Calculated properties

compound	space group	system	method	remark	result
antiperovskite Cr3NAs	-	(100) surface, film 7.9 angstroms in thickness	DFT (PBEsol)	doubtful: the cells may be in different spin or electronic states, so their differences needn't come from the stated change	density of states N(E) averaged over approximately E_F ± 0.2 eV 0.648 states/eV per atom; electron spin polarization in an energy window around E_F 15.54 %; highest spin moment of any atom 2.078 μB
trigonal PdAuSnBi	P3m1, #156	(11-20) surface, film 8.6 angstroms in thickness	DFT (r2SCAN)	-	density of states N(E) averaged over approximately E_F ± 0.2 eV 0.475 states/eV per atom
GaAl3N3Sb	P3m1	-	DFT (PBEsol)	-	density of states N(E) averaged over approximately E_F ± 0.2 eV 0.141 states/eV per atom
hexagonal La6ZnBi2	P-62m, #189	(10-10) surface, film 15.0 angstroms in thickness	HISS	-	density of states N(E) averaged over approximately E_F ± 0.2 eV 1.116 states/eV per atom
VCu2	P6/mmm	(11-20) surface, 8.3 Å film	DFT (PBEsol)	-	density of states N(E) averaged over approximately E_F ± 0.2 eV 1.080 states/eV per atom
monoclinic Ta2PtPd4	C2/m, #12	(100) surface, film 8.9 angstroms in thickness	TM	-	density of states N(E) averaged over approximately E_F ± 0.2 eV 0.657 states/eV per atom
trigonal TaWN	P3m1, #156	(11-20) surface, film 6.1 angstroms in thickness	vdW-DF	-	density of states N(E) averaged over approximately E_F ± 0.2 eV 0.496 states/eV per atom
monoclinic Ru5Rh	C2/m, #12	(100) surface, film 12.3 angstroms in thickness	DFT (PBEsol)	-	density of states N(E) averaged over approximately E_F ± 0.2 eV 1.004 states/eV per atom
CaYSeS	R3m	(11-20) surface, 4.0 Å film	r²SCAN+rVV10	-	density of states N(E) averaged over approximately E_F ± 0.2 eV 0.841 states/eV per atom
tetragonal TiAgAl2	I-4m2, #119	(100) surface, film 5.8 angstroms in thickness	hybrid DFT (HSE06)	-	density of states N(E) averaged over approximately E_F ± 0.2 eV 0.596 states/eV per atom
trigonal Nb2Ru	P-3m1, #164	-	DFT-LDA	-	density of states N(E) averaged over approximately E_F ± 0.2 eV 0.509 states/eV per atom
Pt7Au2	P-31m	(0001) surface, 6.9 Å film	DFT (r2SCAN)	-	density of states N(E) averaged over approximately E_F ± 0.2 eV 1.647 states/eV per atom
Mg3RhAg2	-	slab cut parallel to the (101) plane, slab thickness of about 9 Å, surface indexed in the ordered cell	hybrid DFT (HSE06)	doubtful	density of states N(E) averaged over approximately E_F ± 0.2 eV 0.341 states/eV per atom
monoclinic NbPt2Pd6	C2/m, #12	(001) surface, film 5.9 angstroms in thickness	DFT (PBEsol)	-	density of states N(E) averaged over approximately E_F ± 0.2 eV 0.977 states/eV per atom
tetragonal MoPt2Cu	P4/mmm, #123	(110) surface, film 7.8 angstroms in thickness	DFT (PBEsol)	-	density of states N(E) averaged over approximately E_F ± 0.2 eV 0.915 states/eV per atom
tetragonal Sc5CN4	I4/m, #87	(001) surface, film 9.0 angstroms in thickness	HISS	-	density of states N(E) averaged over approximately E_F ± 0.2 eV 0.299 states/eV per atom
tetragonal BaMn2Bi2	I4/mmm, #139	(101) surface, film 8.6 angstroms in thickness	DFT (PBEsol)	not the ground state	density of states N(E) averaged over approximately E_F ± 0.2 eV 0.927 states/eV per atom; electron spin polarization in an energy window around E_F -9.31 %; highest spin moment of any atom 3.647 μB
tetragonal ordered Ta3W0.5Mo0.5	I4/mmm, #139	(100) surface, film 9.1 angstroms in thickness	hybrid DFT (HSE06)	-	density of states N(E) averaged over approximately E_F ± 0.2 eV 0.698 states/eV per atom
tetragonal TiPdAu	I4mm, #107	-	DFT (r2SCAN)	-	density of states N(E) averaged over approximately E_F ± 0.2 eV 0.467 states/eV per atom; average band velocity magnitude at E_F 4.014 10⁵ m/s
rhombohedral BaCu2In	R-3m, #166	(11-20) surface, film 4.5 angstroms in thickness	r²SCAN+SOC	-	density of states N(E) averaged over approximately E_F ± 0.2 eV 0.862 states/eV per atom
cubic TmPt3	Pm-3m, #221	(111) surface, film 4.7 angstroms in thickness	PBEsol+SOC	doubtful	density of states N(E) averaged over approximately E_F ± 0.2 eV 2.968 states/eV per atom
tetragonal HfTi2Al2	P4/mbm, #127	(100) surface, film 11.1 angstroms in thickness	DFT (PBEsol)	-	density of states N(E) averaged over approximately E_F ± 0.2 eV 1.169 states/eV per atom
rhombohedral La4In3	R-3, #148	(11-20) surface, film 14.6 angstroms in thickness	DFT-LDA	-	density of states N(E) averaged over approximately E_F ± 0.2 eV 0.968 states/eV per atom
orthorhombic Ru3Ga2Al	Cmmm, #65	(100) surface, film 4.2 angstroms in thickness	hybrid DFT (HSE06)	-	density of states N(E) averaged over approximately E_F ± 0.2 eV 0.525 states/eV per atom